Computed values

Cu(100) (clean surface), ordered monolayer of the thiol C10H5F17S (R-SH → RS* + ½ H2, R = 1H,1H,2H,2H-perfluorodecyl), 2.25 molecules/nm², 1 per cell by BEEF-vdW on rev-vdW-DF2 geometries (remark: not checked against measurements) → work function of the uncoated surface 4.73 eV
Mo(110) (clean surface), ordered monolayer of the sulfonic acid C18H38O3S (R-SO3H → RSO3* + ½ H2, R = octadecyl), 3.58 molecules/nm², 1 per cell by optB88-vdW on rev-vdW-DF2 geometries (remark: not checked against measurements; noisy by about 0.05 eV) → work function of the uncoated surface 4.85 eV